r²SCAN+rVV10 gives the removal of one surface atom as AlF3(g) on rearranged form of fluorinated α-Al2O3(1-102), with terminal F and bridging F, after replacing 2.5 O per nm² by 2 F each (cell area 1.22 nm²) (remark: not checked against measurements; a rebuilt layer, which a real surface needn't reach; an upper bound) an energy cost of removal at the easiest site found, with any ligands abstracted from the surface of 3.84 eV.